* CaCl4Na2 (Cmmm): LDA E_f -2.48 eV atom⁻¹
* BaMo2O8Pb (I-4): vdW-DF-C09 E_f -2.48 eV atom⁻¹